First-principles data

Calculations on a (11-20) film of MgCN2 (about 8 Å thick) with r²SCAN yield an E_vac − E_CBM of 1.5 eV. Calculations on IrCs₃H₆ (110) in #225 (6.3 Å film) with HSE06 yield an E_vac − E_CBM of 1.0 eV.